{"formula": "SnGeSe2", "sg": "Pmc21", "case": "sheet, 1L", "xc": "HSE06@PBE", "remark": "doubtful", "valence band maximum below the vacuum level [eV]": 5.0}
{"formula": "MoGeSi", "sg": "I4mm", "xc": "GGA-PBEsol", "single-crystal elastic constant C33 [GPa]": 432.7, "single-crystal elastic constant C44 [GPa]": 181.8, "Poisson's ratio ν_H in the Hill approximation": 0.171, "polycrystalline longitudinal sound velocity [km/s]": 7.388, "isotropic aggregate V_S [km/s]": 4.654, "Debye temperature derived from elastic moduli [K]": 631.7}
{"formula": "stishovite (silica)", "case": "(100) surface, t_film = 10.6 Å", "lab value": "SiO2 (phase not stated): electron affinity = 0.9 eV", "xc": "HSE06@PBE", "electron affinity [eV]": 3.5}
{"formula": "η-AuSn4", "sg": "Ccce", "case": "(001) surface, 13.0 Å film", "xc": "SevenNet-0 (machine-learned potential)", "surface energy γ [J m⁻²]": 0.2}
{"formula": "ZrTiH4", "sg": "C2/m", "case": "bismuth substitutional on zirconium (Bi_Zr), 1-in-4 replacement", "xc": "vdW-DF-C09", "density of states within about 0.4 eV of the Fermi energy [states/eV per atom]": 0.378}
{"formula": "CsNaF2(11-20) surface", "sg": "R-3m", "case": "t_film = 3.8 Å", "xc": "GGA-PBE", "calculated energy gap [eV]": 4.7}
{"formula": "HfTiTe4", "sg": "P-3m1", "case": "bismuth substitutional on hafnium (Bi_Hf), 1-in-4 replacement", "xc": "PET-MAD-S 1.6 (machine-learned potential)", "remark": "doubtful: it includes the strain energy of another functional's geometry", "substitution energy E_sub [eV]": 2.9}
{"formula": "Ag2ClBr(11-20) surface", "sg": "R-3m", "case": "t_film = 3.9 Å", "xc": "PBE+D3(BJ)", "electron affinity [eV]": 4.2}
{"formula": "TlSe-type thallium indium disulfide(100) surface", "sg": "I4/mcm", "case": "t_film = 15.5 Å", "xc": "PET-OMAD-S (machine-learned potential)", "surface energy γ [J m⁻²]": 0.2}
{"formula": "HfZrSe6", "sg": "Pm", "case": "sheet, number of layers: 2", "xc": "PBE+D3(BJ)", "average distance from each atom to its closest neighbor [angstrom]": 2.571, "vertical height h between the lowest and highest atoms [angstrom]": 15.48, "average interlayer spacing [angstrom]": 9.255}
{"formula": "Ga2AlAs2Sb(100) surface", "sg": "I-4m2", "case": "t_film = 6.3 Å", "xc": "PBE+D3(BJ)", "remark": "doubtful: the gap is so narrow that the bands may be crossed or inverted", "calculated energy gap [eV]": 0.1}
{"formula": "nickel disilicide (NiSi2)", "sg": "Immm", "case": "indium substitutional on silicon (In_Si), biaxial ε_∥ = +2% on (110), doping level 1/16", "xc": "PET-OMAD-S (machine-learned potential)", "substitution energy E_sub [eV]": 0.8}